According to SOGGA, a Co dopant on an Au site (Co_{Au}) in trigonal As₄Au₂Ba₃Zn₂ (space group P-3m1) (1 out of 6) (remark: doubtful: the moment doesn't fit the electron count, so bands are partly filled on this k-mesh) has a cell spin magnetic moment of 1.556 μB and a maximum site-projected spin moment of 1.299 μB.
At the r2SCAN meta-GGA level, a Co dopant on a Hg site (Co_{Hg}) in tetragonal Cu₂HgS₄Sn (space group I-42m) (1 out of 4) shows a cell spin magnetic moment of 3 μB and a maximum site-projected spin moment of 2.340 μB.
According to DFT-LDA, a Ca dopant on a Ga site (Ca_{Ga}) in wurtzite gallium phosphide (1 out of 18) (remark: doubtful) has a cell spin magnetic moment of 0.195 μB and a maximum site-projected spin moment of 0.033 μB.
According to WC, a neutral vacancy on the Ge sublattice (V_{Ge}) (next to 3 Ge and 1 Si) in trigonal Ge₂Si (space group P-3m1) (24-atom host supercell) has a cell spin magnetic moment of 0.000 μB and a maximum site-projected spin moment of 0.000 μB.
At the DFT-LDA level, a Cr dopant on a Si site (Cr_{Si}) in wurtz-stannite Cu₂MgS₄Si (1 out of 4) shows a cell spin magnetic moment of 2 μB and a maximum site-projected spin moment of 1.998 μB.
According to r2SCAN meta-GGA, P substituting for O (2-fold site) in MgVO3 (space group Cmcm) (1 in 18) has a cell spin magnetic moment of 5 μB and a maximum site-projected spin moment of 0.805 μB.
According to HSE06 hybrid DFT, a neutral H interstitial in RbMnP (space group P4/nmm) (24-atom cell) (remark: doubtful: the result may owe much to the strain of another method's geometry) has a cell spin magnetic moment of 27.29 μB and a maximum site-projected spin moment of 3.378 μB.
According to r²SCAN+D3(BJ)-ATM, a neutral vacancy on the P sublattice (V_{P}) (site 5 of 5) in rhombohedral As₂Ga₆InP₅ (space group R3m) (42-atom host supercell) (remark: doubtful: the moment doesn't fit the electron count, so bands are partly filled on this k-mesh) has a cell spin magnetic moment of 0.625 μB and a maximum site-projected spin moment of 0.085 μB.
At the PBEsol+U level, a Sb dopant on a C site (Sb_{C}) in cubic copper(I) tetracyanoborate (space group P-43m) (1 out of 16) shows a cell spin magnetic moment of 1 μB and a maximum site-projected spin moment of 0.123 μB.
According to r²SCAN+D3(BJ), a Ti dopant on a La site (Ti_{La}) in rhombohedral AlB₂LaO₆ (space group R-3) (1 out of 4) has a cell spin magnetic moment of 1 μB and a maximum site-projected spin moment of 0.856 μB.
At the r2SCAN meta-GGA level, a Pb dopant on a Ga site (Pb_{Ga}) in tetragonal lithium tetraiodogallate (space group I-4) (1 out of 5) shows a cell spin magnetic moment of 1 μB and a maximum site-projected spin moment of 0.153 μB.
At the MS0 level, a neutral Ru antisite on the Al site (Ru_{Al}) (site 2 of 2) in rhombohedral AlBa₂O₆Ru (space group R-3m) (40-atom host supercell) (remark: not the ground state) shows a cell spin magnetic moment of 11 μB and a maximum site-projected spin moment of 1.923 μB.